When MgTi4Se8 (C2/m) is calculated with DFT (r2SCAN), the ratio of bulk modulus to shear modulus is 1.54, the longitudinal speed of sound is 4.17 km s⁻¹, the transverse speed of sound is 2.46 km s⁻¹, the v<sub>m</sub> is 2.72 km s⁻¹, the Debye temperature is 288 K and the glass limit of κ<sub>lat</sub> is 0.64 W/(m K). We ran DFT (r2SCAN) on Fe<sub>9</sub>LaV<sub>2</sub> (R-3m) (remark: metallic, and in good metals electrons carry most of the heat) and found that its ratio of bulk modulus to shear modulus is 1.95, its longitudinal speed of sound is 5.40 km s⁻¹, its transverse speed of sound is 2.98 km s⁻¹, its v<sub>m</sub> is 3.32 km s⁻¹, its Debye temperature is 409 K and its glass limit of κ<sub>lat</sub> is 1.1 W/(m K). We ran r²SCAN+rVV10 on LiAsF6·3H2O (P63mc) and found that its ratio of bulk modulus to shear modulus is 1.87, its longitudinal speed of sound is 3.94 km s⁻¹, its transverse speed of sound is 2.20 km s⁻¹, its v<sub>m</sub> is 2.45 km s⁻¹, its Debye temperature is 348 K and its glass limit of κ<sub>lat</sub> is 1.1 W/(m K). When CrO<sub>3</sub>V (R3c) is calculated with r²SCAN+U, the ratio of bulk modulus to shear modulus is 2.16, the longitudinal speed of sound is 8.55 km s⁻¹, the transverse speed of sound is 4.57 km s⁻¹, the v<sub>m</sub> is 5.11 km s⁻¹, the Debye temperature is 707 K and the glass limit of κ<sub>lat</sub> is 2.1 W/(m K). When Ba<sub>3</sub>Nb<sub>2</sub>NiO<sub>9</sub> (P-3m1) is calculated with r²SCAN+U, the ratio of bulk modulus to shear modulus is 1.78, the longitudinal speed of sound is 6.34 km s⁻¹, the transverse speed of sound is 3.60 km s⁻¹, the v<sub>m</sub> is 4.00 km s⁻¹, the Debye temperature is 499 K and the glass limit of κ<sub>lat</sub> is 1.3 W/(m K). When CaNi<sub>8</sub>Y<sub>3</sub> (R3m) is calculated with DFT (r2SCAN) (remark: metallic, and in good metals electrons carry most of the heat), the ratio of bulk modulus to shear modulus is 2.72, the longitudinal speed of sound is 5.05 km s⁻¹, the transverse speed of sound is 2.51 km s⁻¹, the v<sub>m</sub> is 2.81 km s⁻¹, the Debye temperature is 339 K and the glass limit of κ<sub>lat</sub> is 0.92 W/(m K). When PdScZn<sub>3</sub> (Pm-3m) is calculated with DFT (r2SCAN) (remark: metallic, and in good metals electrons carry most of the heat), the ratio of bulk modulus to shear modulus is 2.32, the longitudinal speed of sound is 4.85 km s⁻¹, the transverse speed of sound is 2.54 km s⁻¹, the v<sub>m</sub> is 2.84 km s⁻¹, the Debye temperature is 335 K and the glass limit of κ<sub>lat</sub> is 0.87 W/(m K). When F<sub>6</sub>MgMn<sub>2</sub> (R-3) is calculated with r²SCAN+U, the ratio of bulk modulus to shear modulus is 1.31, the longitudinal speed of sound is 3.51 km s⁻¹, the transverse speed of sound is 2.16 km s⁻¹, the v<sub>m</sub> is 2.38 km s⁻¹, the Debye temperature is 287 K and the glass limit of κ<sub>lat</sub> is 0.71 W/(m K). When BiNi<sub>2</sub>O<sub>10</sub>Sr<sub>5</sub> (I4/mmm) is calculated with r²SCAN+U (remark: metallic, and in good metals electrons carry most of the heat), the ratio of bulk modulus to shear modulus is 1.80, the longitudinal speed of sound is 5.55 km s⁻¹, the transverse speed of sound is 3.13 km s⁻¹, the v<sub>m</sub> is 3.48 km s⁻¹, the Debye temperature is 432 K and the glass limit of κ<sub>lat</sub> is 1.1 W/(m K). We ran r²SCAN+U on scheelite-type CrO<sub>4</sub>Y and found that its ratio of bulk modulus to shear modulus is 2.52, its longitudinal speed of sound is 7.02 km s⁻¹, its transverse speed of sound is 3.58 km s⁻¹, its v<sub>m</sub> is 4.01 km s⁻¹, its Debye temperature is 525 K and its glass limit of κ<sub>lat</sub> is 1.5 W/(m K). When ScCrO3 (P213) is calculated with r²SCAN+U, the ratio of bulk modulus to shear modulus is 2.01, the longitudinal speed of sound is 8.69 km s⁻¹, the transverse speed of sound is 4.75 km s⁻¹, the v<sub>m</sub> is 5.30 km s⁻¹, the Debye temperature is 714 K and the glass limit of κ<sub>lat</sub> is 2.1 W/(m K). When Cs<sub>3</sub>O<sub>3</sub>SeV (P2<sub>1</sub>/m) is calculated with r²SCAN+rVV10, the ratio of bulk modulus to shear modulus is 1.91, the longitudinal speed of sound is 3.11 km s⁻¹, the transverse speed of sound is 1.72 km s⁻¹, the v<sub>m</sub> is 1.92 km s⁻¹, the Debye temperature is 192 K and the glass limit of κ<sub>lat</sub> is 0.41 W/(m K). We ran DFT (r2SCAN) on CClNPbS (Pnma) and found that its ratio of bulk modulus to shear modulus is 2.14, its longitudinal speed of sound is 3.27 km s⁻¹, its transverse speed of sound is 1.76 km s⁻¹, its v<sub>m</sub> is 1.96 km s⁻¹, its Debye temperature is 211 K and its glass limit of κ<sub>lat</sub> is 0.49 W/(m K). When Sc<sub>2</sub>Sn<sub>3</sub>Y<sub>3</sub> (P6<sub>3</sub>/mcm) is calculated with DFT (r2SCAN) (remark: metallic, and in good metals electrons carry most of the heat), the ratio of bulk modulus to shear modulus is 1.37, the longitudinal speed of sound is 4.98 km s⁻¹, the transverse speed of sound is 3.03 km s⁻¹, the v<sub>m</sub> is 3.34 km s⁻¹, the Debye temperature is 335 K and the glass limit of κ<sub>lat</sub> is 0.69 W/(m K). When MnTi<sub>4</sub> (I4/m) is calculated with DFT (r2SCAN) (remark: metallic, and in good metals electrons carry most of the heat), the ratio of bulk modulus to shear modulus is 2.82, the longitudinal speed of sound is 6.06 km s⁻¹, the transverse speed of sound is 2.98 km s⁻¹, the v<sub>m</sub> is 3.34 km s⁻¹, the Debye temperature is 398 K and the glass limit of κ<sub>lat</sub> is 1.1 W/(m K). When NiSi<sub>2</sub>Sr<sub>2</sub> (C2/m) is calculated with DFT (r2SCAN) (remark: metallic, and in good metals electrons carry most of the heat), the ratio of bulk modulus to shear modulus is 2.34, the longitudinal speed of sound is 4.23 km s⁻¹, the transverse speed of sound is 2.21 km s⁻¹, the v<sub>m</sub> is 2.47 km s⁻¹, the Debye temperature is 258 K and the glass limit of κ<sub>lat</sub> is 0.59 W/(m K). When Al<sub>3</sub>Hf<sub>2</sub>Sc<sub>3</sub> (Immm) is calculated with DFT (r2SCAN) (remark: metallic, and in good metals electrons carry most of the heat), the ratio of bulk modulus to shear modulus is 2.09, the longitudinal speed of sound is 4.98 km s⁻¹, the transverse speed of sound is 2.69 km s⁻¹, the v<sub>m</sub> is 3.00 km s⁻¹, the Debye temperature is 328 K and the glass limit of κ<sub>lat</sub> is 0.78 W/(m K). We ran r²SCAN+U on FeK<sub>2</sub>NaO<sub>3</sub> (Cmme) and found that its ratio of bulk modulus to shear modulus is 2.12, its longitudinal speed of sound is 5.66 km s⁻¹, its transverse speed of sound is 3.05 km s⁻¹, its v<sub>m</sub> is 3.40 km s⁻¹, its Debye temperature is 400 K and its glass limit of κ<sub>lat</sub> is 1.0 W/(m K). We ran r²SCAN+rVV10 on 2H-MoS<sub>2</sub> and found that its ratio of bulk modulus to shear modulus is 1.46, its longitudinal speed of sound is 4.75 km s⁻¹, its transverse speed of sound is 2.84 km s⁻¹, its v<sub>m</sub> is 3.14 km s⁻¹, its Debye temperature is 356 K and its glass limit of κ<sub>lat</sub> is 0.84 W/(m K). Measurements on it find a longitudinal speed of sound of 3.9 km/s (molybdenite), a transverse speed of sound of 1.85 km/s (molybdenite) and a Debye temperature of 290 K. When AlB<sub>2</sub>Ta<sub>5</sub> (I4/mcm) is calculated with DFT (r2SCAN) (remark: metallic, and in good metals electrons carry most of the heat), the ratio of bulk modulus to shear modulus is 1.47, the longitudinal speed of sound is 5.63 km s⁻¹, the transverse speed of sound is 3.36 km s⁻¹, the v<sub>m</sub> is 3.72 km s⁻¹, the Debye temperature is 456 K and the glass limit of κ<sub>lat</sub> is 1.2 W/(m K). When MgO<sub>4</sub>SnZn (Imma) is calculated with DFT (r2SCAN), the ratio of bulk modulus to shear modulus is 2.06, the longitudinal speed of sound is 6.74 km s⁻¹, the transverse speed of sound is 3.66 km s⁻¹, the v<sub>m</sub> is 4.08 km s⁻¹, the Debye temperature is 539 K and the glass limit of κ<sub>lat</sub> is 1.5 W/(m K). When Ba3NdRu2O9 (P63/m) is calculated with DFT (r2SCAN), the ratio of bulk modulus to shear modulus is 2.73, the longitudinal speed of sound is 5.28 km s⁻¹, the transverse speed of sound is 2.62 km s⁻¹, the v<sub>m</sub> is 2.94 km s⁻¹, the Debye temperature is 353 K and the glass limit of κ<sub>lat</sub> is 0.95 W/(m K). When Ag<sub>2</sub>HfIn (Fm-3m) is calculated with DFT (r2SCAN) (remark: metallic, and in good metals electrons carry most of the heat), the ratio of bulk modulus to shear modulus is 4.45, the longitudinal speed of sound is 3.74 km s⁻¹, the transverse speed of sound is 1.56 km s⁻¹, the v<sub>m</sub> is 1.76 km s⁻¹, the Debye temperature is 197 K and the glass limit of κ<sub>lat</sub> is 0.54 W/(m K). We ran DFT (r2SCAN) on Ba<sub>2</sub>ClInO<sub>3</sub> (P4/nmm) and found that its ratio of bulk modulus to shear modulus is 2.01, its longitudinal speed of sound is 4.54 km s⁻¹, its transverse speed of sound is 2.48 km s⁻¹, its v<sub>m</sub> is 2.77 km s⁻¹, its Debye temperature is 307 K and its glass limit of κ<sub>lat</sub> is 0.73 W/(m K). We ran r²SCAN+rVV10 on La<sub>4</sub>SiTe<sub>3</sub> (P2/c) (remark: metallic, and in good metals electrons carry most of the heat) and found that its ratio of bulk modulus to shear modulus is 1.87, its longitudinal speed of sound is 4.07 km s⁻¹, its transverse speed of sound is 2.27 km s⁻¹, its v<sub>m</sub> is 2.53 km s⁻¹, its Debye temperature is 234 K and its glass limit of κ<sub>lat</sub> is 0.46 W/(m K). We ran DFT (r2SCAN) on CaNi5Al7 (Imm2) (remark: metallic, and in good metals electrons carry most of the heat) and found that its ratio of bulk modulus to shear modulus is 1.62, its longitudinal speed of sound is 7.04 km s⁻¹, its transverse speed of sound is 4.10 km s⁻¹, its v<sub>m</sub> is 4.54 km s⁻¹, its Debye temperature is 564 K and its glass limit of κ<sub>lat</sub> is 1.5 W/(m K). When Ga<sub>2</sub>NiZr<sub>6</sub> (P-62m) is calculated with DFT (r2SCAN) (remark: metallic, and in good metals electrons carry most of the heat), the ratio of bulk modulus to shear modulus is 2.09, the longitudinal speed of sound is 5.19 km s⁻¹, the transverse speed of sound is 2.81 km s⁻¹, the v<sub>m</sub> is 3.13 km s⁻¹, the Debye temperature is 344 K and the glass limit of κ<sub>lat</sub> is 0.82 W/(m K). When AgNi<sub>3</sub>Y<sub>4</sub> (Pmm2) is calculated with DFT (r2SCAN) (remark: metallic, and in good metals electrons carry most of the heat), the ratio of bulk modulus to shear modulus is 3.41, the longitudinal speed of sound is 4.16 km s⁻¹, the transverse speed of sound is 1.91 km s⁻¹, the v<sub>m</sub> is 2.15 km s⁻¹, the Debye temperature is 231 K and the glass limit of κ<sub>lat</sub> is 0.58 W/(m K). We ran DFT (r2SCAN) on In<sub>4</sub>NiPtSr<sub>2</sub> (Amm2) (remark: metallic, and in good metals electrons carry most of the heat) and found that its ratio of bulk modulus to shear modulus is 1.86, its longitudinal speed of sound is 3.53 km s⁻¹, its transverse speed of sound is 1.97 km s⁻¹, its v<sub>m</sub> is 2.20 km s⁻¹, its Debye temperature is 227 K and its glass limit of κ<sub>lat</sub> is 0.50 W/(m K). When AuBa<sub>8</sub>Pd<sub>5</sub> (I-4) is calculated with DFT (r2SCAN) (remark: metallic, and in good metals electrons carry most of the heat), the ratio of bulk modulus to shear modulus is 2.46, the longitudinal speed of sound is 2.53 km s⁻¹, the transverse speed of sound is 1.30 km s⁻¹, the v<sub>m</sub> is 1.46 km s⁻¹, the Debye temperature is 133 K and the glass limit of κ<sub>lat</sub> is 0.27 W/(m K). When Pr<sub>2</sub>Rh<sub>3</sub>Si (R-3m) is calculated with DFT (r2SCAN) (remark: metallic, and in good metals electrons carry most of the heat), the ratio of bulk modulus to shear modulus is 3.12, the longitudinal speed of sound is 4.65 km s⁻¹, the transverse speed of sound is 2.20 km s⁻¹, the v<sub>m</sub> is 2.48 km s⁻¹, the Debye temperature is 280 K and the glass limit of κ<sub>lat</sub> is 0.72 W/(m K). We ran r²SCAN+rVV10 on I<sub>3</sub>O<sub>9</sub>Sc (R-3) and found that its ratio of bulk modulus to shear modulus is 1.91, its longitudinal speed of sound is 3.78 km s⁻¹, its transverse speed of sound is 2.10 km s⁻¹, its v<sub>m</sub> is 2.34 km s⁻¹, its Debye temperature is 285 K and its glass limit of κ<sub>lat</sub> is 0.74 W/(m K).